Computed values

According to DD-RSH-CAM, a Ca atom occupying a Zr lattice site (CaZr) in t-zirconium oxide has a Ca dopant offset from the lattice site at q = 0 of 0.09 Å.